We ran r²SCAN + transition-state theory with r²SCAN vibrations on trigonal Pd$_{2}$Al$_{3}$ in No. 164 (0.2 at.% excess Al) (remark: this method missed its lab check on diffusion in compounds; a lower path may exist) and found that its Arrhenius activation energy of the basal-plane mass-transport diffusion coefficient of Pd (not the tracer coefficient) at 300 °C is 3.00 eV, its log10 of the mass-transport (not tracer) diffusion coefficient of Pd in cm²/s at 100 °C in the basal plane is -38.2, its log10 of the mass-transport (not tracer) diffusion coefficient of Pd in cm²/s at 300 °C in the basal plane is -25.7, its log10 of the mass-transport (not tracer) diffusion coefficient of Pd in cm²/s at 400 °C in the basal plane is -21.6, its D$_{0}$ of Pd for net transport (not tracer), ⟂ c is 5 cm²/s and its activation volume of the non-tracer, net-transport diffusivity of Pd within the ab plane is -0.05 atomic volumes.
When orthorhombic palladium monosilicide in No. 62 (stoichiometric crystal) is calculated with RPBE + transition-state theory with r²SCAN vibrations (remark: the same calculation in r2SCAN missed its lab check on diffusion in compounds; a lower path may exist), the activation energy for net-transport (non-tracer) diffusion of Pd along the c axis at 300 °C is 2.19 eV, the log₁₀(D$_{c}$ / cm² s⁻¹) for net Pd transport at 100 °C (non-tracer) is -31.3, the log₁₀(D$_{c}$ / cm² s⁻¹) for net Pd transport at 300 °C (non-tracer) is -21.0 and the log₁₀(D$_{c}$ / cm² s⁻¹) for net Pd transport at 400 °C (non-tracer) is -18.1.